[r²SCAN] GaIn2F6 (C2/m, monoclinic): reflectance at 450 nm = 24 %, reflectance at 550 nm = 37 %, reflectance at 633 nm = 37 %, reflectance at 650 nm = 37 %
[r²SCAN] IrLa2Si2 (C2/m, monoclinic): DOS(EF) (with SOC) = 0.73 per eV per atom, E_coh (SOC) = 5.61 eV per atom